DFT results

With DFT-PBEsol, we obtain for an isolated Cu adatom at an Co-alloyed B-type step edge on Cu(111) (Co in alternate edge sites) (remark: the same calculation in r2SCAN+rVV10 missed its lab check on barriers; the added element's arrangement is assumed) a terrace hopping barrier, upper terrace of 0.064 eV, an activation energy for adatom hopping along the foot of the step of 0.385 eV, a step-descent barrier by hopping, from the upper step edge of 0.440 eV, a step-edge (Ehrlich–Schwoebel) barrier for interlayer hopping, descent saddle minus terrace saddle of 0.255 eV and a ΔEES for the exchange mechanism, ETS(descent) − ETS(terrace) of 0.005 eV.